Simulation summary

Task: estimate the r²SCAN result for Fe3Co7 (space group P4/mmm).
Answer: magnetization M 2.17 μB per atom